Within ωB97M-V//r2SCAN+rVV10, the reaction O-H* + Ru(tmm)(CO)3 → O-Ru(CO)3(tmm·H)* (Ru(tmm)(CO)3 = tricarbonyl(trimethylenemethane)ruthenium) at a full inhibitor layer of (dimethylamino)dimethyl(3,3,3-trifluoropropyl)silane (bound by SiMe2(C2H4CF3)(NMe2) + H* → SiC5H10F3* + C2H7N; 0.7 per nm²) on methyl-functionalized amorphous SiO₂ (model of SiOCH) with 2.8 Si-CH₃/nm² and 1.4 OH/nm² (1.45 nm² supercell) (remark: not checked against measurements; an unconfirmed saddle; one patch of a glass that a learned potential made; the slab may have a lower form) is found to have an apparent barrier (transition state vs. separated reactants) of 1.63 eV, an activation barrier relative to the adsorbed state of 2.26 eV and a change in transition-state energy on inhibition, inhibited minus uninhibited, most favourable site on each surface of 0.99 eV.

The reaction [C2H3O2]* + Hf(MeCp)2Me2 → Me* + [C2H3O2]Hf(MeCp)2Me* (Hf(MeCp)2Me2 = dimethylbis(methylcyclopentadienyl)hafnium) at a full inhibitor layer of acetic acid (bound by AcOH + OH* → C2H3O2* + H2O; 6.7 per nm²), less one molecule per cell, on amorphous HfO₂ surface bearing 6.7 OH groups per nm² (1.19 nm² supercell) was studied in ωB97M-V//r2SCAN+rVV10 (remark: not checked against measurements; one patch of a glass that a learned potential made), where its apparent barrier (transition state vs. separated reactants) equals 0.66 eV, its activation barrier relative to the adsorbed state equals 1.61 eV and its reaction energy from the separated reactants to the adsorbed products equals 0.28 eV.

The reaction [C2H3O2]* + Mo(C6H6)2 → [C2H3O2]Mo(C6H6)* + C6H6 at a full inhibitor layer of acetic acid (bound by AcOH → C2H3O2* + ½ H2; 7.4 per nm²) on clean (110) facet of W (1.48 nm² supercell) was studied in rev-vdW-DF2//r2SCAN+rVV10 (remark: not checked against measurements; a lower path may exist; a structure isn't fully relaxed; from a constrained structure, not a true saddle), where its apparent barrier (transition state vs. separated reactants) equals 2.27 eV.

Within r2SCAN+rVV10, the reaction HfCp(NMe2)3 → Hf(C5H5)(NMe2)2* + NMe2* (HfCp(NMe2)3 = (cyclopentadienyl)tris(dimethylamido)hafnium) at a full inhibitor layer of ethanol (bound by EtOH → C2H5O* + ½ H2; 4.7 per nm²), less one molecule per cell, on clean (111) facet of Cu (1.48 nm² supercell) (remark: not checked against measurements; an unconfirmed saddle; includes a rearrangement of the surface; the inhibitors move aside, over an unknown barrier) is found to have an apparent barrier (transition state vs. separated reactants) of -0.45 eV, an activation barrier relative to the adsorbed state of 0.43 eV and a change in transition-state energy on inhibition, inhibited minus uninhibited, most favourable site on each surface of 0.33 eV.

Within PBE0-D3(BJ) on r2SCAN+rVV10 geometries, the reaction Si-CH3 + HF → Si-F + CH4 of one molecule with one Si-CH3 bond in organosilicate glass (SiCOH) with two methyl groups to three Si (modelled as Si27C18O45H54) (at one 1.83 Å bond picked for a low transition state, with the attacked Si bonded to 3 O and 1 C, and the leaving C to 3 H and 1 Si at angles of 109°, 110° and 113° to the bond) (remark: barely checked against measurements; the glass is a bond-switching model; probably about 0.2 eV too low, to judge by coupled cluster on molecules) is found to have a relative TS energy ΔETS (w.r.t. the gas-phase reactant and guest-free glass) of 1.52 eV and a barrier height from the molecule's lowest-energy configuration adjacent to the bond of 1.82 eV.

Within r2SCAN+rVV10, the reaction MoO2Br2 → MoO2Br* + Br* at a full inhibitor layer of acetylacetone (enol) (bound by Hacac → C5H7O2* + ½ H2; 3.4 per nm²), less one molecule per cell, on clean TiN(100) (1.78 nm² supercell) (remark: not checked against measurements; from a constrained structure, not a true saddle; the top may be a constrained point on the way into the layer) is found to have an apparent barrier (transition state vs. separated reactants) of -1.19 eV and a change in transition-state energy on inhibition, inhibited minus uninhibited, most favourable site on each surface of 3.00 eV.

Within optB88-vdW//r2SCAN+rVV10, the reaction Mo(cht)(CO)3 → Mo(cht)(CO)2* + CO (Mo(cht)(CO)3 = tricarbonyl(cycloheptatriene)molybdenum) at a full inhibitor layer of acetic acid (bound by AcOH + NH2* → C2H3O2* + NH3; 4.3 per nm²), less one molecule per cell, on amorphous Si₃N₄ with 4.3 NH₂ and 4.3 NH per 100 Å² of surface (1.16 nm² supercell) (remark: not checked against measurements; its edge-sharing tetrahedra may be unusually reactive; one patch of a glass that a learned potential made; the slab has a lower form) is found to have an apparent barrier (transition state vs. separated reactants) of 0.64 eV, an activation barrier relative to the adsorbed state of 1.70 eV, a change in transition-state energy on inhibition, inhibited minus uninhibited, most favourable site on each surface of 0.17 eV, a reaction energy from the separated reactants to the adsorbed products of 0.51 eV and a reaction energy including product desorption, relative to the separated reactants of 0.77 eV.

Within optB88-vdW//r2SCAN+rVV10, the reaction [C2H2N3]H* + HfCp(NMe2)3 → [C2H2N3]Hf(C5H5)(NMe2)2* + HNMe2 (HfCp(NMe2)3 = (cyclopentadienyl)tris(dimethylamido)hafnium) at a full inhibitor layer of 1,2,4-triazole (bound by triazole → C2H3N3*; 3.8 per nm²), less one molecule per cell, on bare Ru(0001) (1.57 nm² cell) (remark: not checked against measurements; an unconfirmed saddle) is found to have an apparent barrier (transition state vs. separated reactants) of -0.59 eV and an activation barrier relative to the adsorbed state of 0.71 eV.

Within optB88-vdW//r2SCAN+rVV10, the reaction [C4H9O3P]H* + HfCl4 → [C4H9O3P]HfCl3* + HCl at a full inhibitor layer of butylphosphonic acid (bound by BuPO3H2 → PC4H10O3* + ½ H2; 5.9 per nm²), less one molecule per cell, on bare Mo(110) (1.54 nm² cell) (remark: not checked against measurements; a higher saddle may lie on the way; a lower path may exist; the reference layer relaxed to a lower form) is found to have an apparent barrier (transition state vs. separated reactants) of 1.88 eV and an activation barrier relative to the adsorbed state of 2.41 eV.

The reaction O-H* + MoOF4 → O-MoOF3* + HF at a full inhibitor layer of aniline (bound by aniline + OH* → C6H6N* + H2O; 4.5 per nm²), less one molecule per cell, on amorphous Al₂O₃ surface bearing 7.2 OH groups per nm² (1.11 nm² supercell) was studied in HSE06-D3(BJ)//r2SCAN+rVV10 (remark: not checked against measurements; a higher saddle may lie on the way; one patch of a glass that a learned potential made; the slab has a lower form), where its apparent barrier (transition state vs. separated reactants) equals 0.57 eV and its change in transition-state energy on inhibition, inhibited minus uninhibited, most favourable site on each surface equals 1.90 eV.

Within rev-vdW-DF2 on r2SCAN+rVV10 geometries, the reaction Si-C + H2 → Si-H + H-C of one molecule with one Si-C bond in a-SiOC (9 at.% C, H-free, Si₄₂C₁₀O₆₄ supercell) (at one 2.05 Å Si–C bond selected for a low transition-state energy, attacked Si coordinated by 2 O and 2 C, leaving C by 4 Si at 100°, 101° and 113° to that bond) (remark: barely checked against measurements; the glass is a bond-switching model; other bonds change too; probably about 0.2 eV too low, to judge by coupled cluster on molecules) is found to have a relative TS energy ΔETS (w.r.t. the gas-phase reactant and guest-free glass) of 1.49 eV and a barrier height from the molecule's lowest-energy configuration adjacent to the bond of 1.62 eV.

The reaction Si-N + H2 → Si-H + H-N of one molecule with one Si-N bond in SiN:H (Si-rich, amorphous, H content 13 at.%, model Si₅₂N₅₆H₁₆) (local geometry of one bond selected for a low transition state: length 1.85 Å, Si–N–Si angles involving it 110° and 131°, 4 N nearest neighbours at the attacked Si, 3 Si at the leaving N) was studied in rev-vdW-DF2 on r2SCAN+rVV10 geometries (remark: barely checked against measurements; the glass is a bond-switching model; probably about 0.2 eV too low, to judge by coupled cluster on molecules), where its relative TS energy ΔETS (w.r.t. the gas-phase reactant and guest-free glass) equals 1.32 eV and its barrier height from the molecule's lowest-energy configuration adjacent to the bond equals 1.44 eV.

The reaction O-H* + HfCp2Me2 → O-Hf(C5H5)2Me* + CH4 (HfCp2Me2 = bis(cyclopentadienyl)dimethylhafnium) on hydroxylated monoclinic ZrO2(-111), with 4.5 bridging OH per nm² (1.33 nm² cell) was studied in ωB97M-V//r2SCAN+rVV10 (remark: r2SCAN+rVV10 missed its lab check on barriers), where its apparent barrier (transition state vs. separated reactants) equals -0.57 eV.

Within rev-vdW-DF2 on r2SCAN+rVV10 geometries, the reaction B-N + H2 → B-H + H-N of one molecule with one B-N bond in amorphous SiBCN with 8% H (modelled as Si28B24N54C8H10) (at one 1.4 Å bond picked as typical, with the attacked B bonded to 2 N and 1 C, and the leaving N to 1 H, 1 B and 1 Si at angles of 120° and 123° to the bond) (remark: barely checked against measurements; the glass is a bond-switching model; this glass's gap and easiest reactions may be those of defects; probably about 0.2 eV too low, to judge by coupled cluster on molecules; the attacked bond doesn't fully break) is found to have a relative TS energy ΔETS (w.r.t. the gas-phase reactant and guest-free glass) of 1.91 eV and a barrier height from the molecule's lowest-energy configuration adjacent to the bond of 2.05 eV.

Within rev-vdW-DF2 on r2SCAN+rVV10 geometries, the reaction Hf-O + H2O → Hf-OH + H-O of one molecule with one Hf-O bond in amorphous HfSiO₄ network (at a typical 2.07 Å bond making Hf–O–Hf angles of 98° and 138°, target Hf bonded to 6 O, leaving O to 3 Hf) (remark: barely checked against measurements; a learned potential made the glass; other bonds change too; probably about 0.2 eV too low, to judge by coupled cluster on molecules; the search is unsure in glasses with a metal; the attacked bond doesn't fully break) is found to have a relative TS energy ΔETS (w.r.t. the gas-phase reactant and guest-free glass) of 0.36 eV.

The reaction MoCl5 → MoCl4* + Cl* at a full inhibitor layer of acetic acid (bound by AcOH + OH* → C2H3O2* + H2O; 3.8 per nm²), less one molecule per cell, on non-crystalline RuO₂ skin on Ru(0001) carrying 3.8 OH groups per nm² (native oxide of ruthenium, modelled) (1.57 nm² supercell) was studied in r2SCAN+rVV10 (remark: not checked against measurements; one patch of a glass that a learned potential made; the reference layer relaxed to a lower form), where its apparent barrier (transition state vs. separated reactants) equals -1.71 eV, its activation barrier relative to the adsorbed state equals 0.27 eV, its change in transition-state energy on inhibition, inhibited minus uninhibited, most favourable site on each surface equals 0.54 eV and its reaction energy from the separated reactants to the adsorbed products equals -2.03 eV.

The reaction [C6H5N]H* + Ru(EtCp)2 → [C6H5N]Ru(EtCp)* + EtCpH (Ru(EtCp)2 = bis(ethylcyclopentadienyl)ruthenium) at a full inhibitor layer of aniline (bound by aniline + OH* → C6H6N* + H2O; 2.7 per nm²), less one molecule per cell, on amorphous TiO₂ surface bearing 4.1 OH groups per nm² (1.46 nm² supercell) was studied in optB88-vdW//r2SCAN+rVV10 (remark: not checked against measurements; an unconfirmed saddle; one patch of a glass that a learned potential made), where its apparent barrier (transition state vs. separated reactants) equals 0.89 eV and its activation barrier relative to the adsorbed state equals 2.29 eV.

Within rev-vdW-DF2 on r2SCAN+rVV10 geometries, the reaction Zn-O + H2O → Zn-OH + H-O of one molecule with one Zn-O bond in amorphous Zn₂SiO₄ network (typical-bond average, N = 3) (remark: barely checked against measurements; a learned potential made the glass; probably about 0.2 eV too low, to judge by coupled cluster on molecules; the search is unsure in glasses with a metal; many such bonds gave no path; at some sites the attacked bond doesn't fully break; a higher saddle may lie on the way; at some sites a higher saddle may lie on the way; at some sites it includes a lasting rearrangement of the glass) is found to have a relative TS energy ΔETS (w.r.t. the gas-phase reactant and guest-free glass) of 1.20 eV.